[r2SCAN+rVV10] free-standing (112) slab of tetragonal (P42/nmc) ZrO2 with 8 cation layers, orientation given for a 3.6 × 3.6 × 5.2 Å bulk cell, each surface carrying 3 adsorbed H2O per 37 Å² (remark: not checked against measurements; it may have no barrier to the lower form; some molecules are loosely bound and turn easily; sensitive to the arrangement of H; only metastable; the k-mesh can miss a band edge): two-surface average ionization energy (IE) = 7.28 eV, χ (mean of both faces) = 2.48 eV, theoretical bandgap energy (counting any surface states) = 4.80 eV
[HSE06 on r2SCAN+rVV10 geometries] unsupported 6-cation-layer HfO2 (100) slab cleaved from the centrosymmetric orthorhombic Pbcn phase, orientation given for a 4.9 × 5.7 × 5.2 Å bulk cell, each surface carrying 2 adsorbed H2O per 30 Å² (remark: not checked against measurements; sensitive to the arrangement of H; the k-mesh can miss a band edge): two-surface average ionization energy (IE) = 8.35 eV, χ (mean of both faces) = 1.69 eV, theoretical bandgap energy (counting any surface states) = 6.66 eV
[r2SCAN+rVV10] a free-standing (010) film of 6 cation layers cut from antipolar orthorhombic (Pbca) Hf0.5Zr0.5O2, indexed on a 10.0 × 5.2 × 5.1 Å cell, Hf and Zr in alternate planes, with 2 H2O taken up on each face per 51 Å² cell (remark: the same calculation in HSE06 missed its lab check; sensitive to the arrangement of H; the k-mesh can miss a band edge): ionisation energy from the bulk band edge (face with the higher vacuum level) = 7.35 eV, ionisation energy from the bulk band edge (face with the lower vacuum level) = 7.09 eV